DFT results

- 4H-silicon carbide in P6_3mc, V_Si–P_Si pair, 4H polytype, charge 0, spin 3/2, on the hexagonal site of Si and the quasi-cubic site of Si, about Cs symmetry, nucleus: P with 4 C at 1.75 to 1.84 Å, part of the defect, 4.91 Å from the atom with the most spin: PBEsol on HSE06 geometries (remark: the isotropic part lacks core polarization; in a test radical the isotropic part was over 25% off the all-electron value) isotropic ³¹P hyperfine coupling a -10.9 MHz, axial ³¹P hyperfine coupling b (A∥ = a + 2b) -0.19 MHz